GGA-PBEsol predicts that the (111) surface plane of Ir3W (Pm-3m) (thickness t = 8.9 Å) has a vacuum work function of 5.44 eV.